Calculated properties

Crystal  Space group  Case  Functional  ΔE_f [eV/atom]  measured
CuAsF₅  P2₁  -  r²SCAN+rVV10  -2.08  -
ScGaTiO₅  P2₁2₁2₁  treated as non-magnetic  r²SCAN+U  -3.12  -
SrO2  C2  -  r2SCAN  -1.88  SrO2 (I4/mmm): formation enthalpy -641.42 kJ/mol, or -2.216 eV/atom (298 K)
TiGe3N5  P21/m  -  r2SCAN  -0.46  -
AlCrGeSe₅  R3m  -  r²SCAN+rVV10  -0.62  -
In₂HfTi₂Mo₄S₁₄  P2₁  -  r2SCAN  -1.11  -
Mn₄Pt₂Si  Pmmm  -  r2SCAN  -0.46  -
rhombohedral perovskite CsGeBr₃  -  -  r²SCAN+rVV10  -1.24  -
V2AlAs3  Cm  -  r²SCAN+rVV10  -0.39  -
Mg₂SnF₆  P3̄1m  -  r2SCAN  -3.29  -
Fe₂GeS₄  P4̄2m  -  r²SCAN+rVV10  -0.49  -
Al₆B  P3̄m1  -  r2SCAN  0.01  -
BeB₂N₂  Pnnm  -  r2SCAN  -0.54  -
MnZn₂Ga₂P₄  I4̄2m  -  r²SCAN+rVV10  -0.34  -
RuSiO₆  P3̄  -  r²SCAN+rVV10  -1.54  -
Ta₃Si  Pnma  treated as non-magnetic  r²SCAN+rVV10  -0.49  Ta3Si (P42/n): formation enthalpy -36.9 kcal/mol (298 K)
rutile-type FeO₂  -  -  r2SCAN  -1.41  -
BaFe8In4V2O24  P-3m1  -  r²SCAN+U  -1.96  -
Th₃IrO₄H₄  P4/mmm  -  r²SCAN+rVV10  -2.29  -
NiScF7  Imma  -  r2SCAN  -2.75  -
MgSc2S4  C2/m  -  r2SCAN  -2.03  -
Ba₂Sc₂Se₅  Cmcm  -  r2SCAN  -2.08  -
Pd₈Sb  I4/mmm  -  r2SCAN  -0.21  -
Ti3O5  P-1  -  r²SCAN+U  -3.22  Ti3O5 (C2/m): formation enthalpy -588 kcal/mol (298 K)
ScNbOSe₃  C2/m  -  r²SCAN+rVV10  -1.81  -
Cs₂CaSe₂  Ibam  -  HSEsol  -1.57  -
Sr₃BiO₅  P2₁/m  -  r2SCAN  -2.41  -
LaYH₄  P4/nmm  -  r2SCAN  -0.75  -
LaPd₆Si₃  Cmcm  -  r2SCAN  -0.76  -
RbKLiAlF6  Pnma  -  r2SCAN  -3.47  -
LiCuO₂  R3̄m  -  r²SCAN+U  -1.25  -
Sr3Ta3Ni4  Cmcm  -  r2SCAN  -0.17  -